PBEsol predicts that the band of the O-H stretch of weakly hydrogen-bonded OH bonded to Si (the lower in wavenumber of 2 such; 2 modes per cell) at the reacting site before the step O-H* + Mo(NMe2)4 → O-Mo(NMe2)3* + HNMe2 on (101)-oriented alpha-cristobalite SiO₂ with 4.9 Q3 Si-OH surface sites per nm² (lateral cell size 1.6 nm²) has a mean length of the stretching bonds of 0.985 Å.
rev-vdW-DF2 gives the band of the antisymmetric Si-H stretch of SiH3 bonded to Si (mixed with the antisymmetric Si-H stretch of SiH3 bonded to C; one mode per cell) at the reacting site after the step Si2H6(g) → SiH3* + SiH3* (at the two atoms of one dimer (bare Si and bare C)) on otherwise H-covered Si(001)-2×1 (2.4 nm² cell) (remark: the product may have lower forms) a mean length of the stretching bonds of 1.496 Å.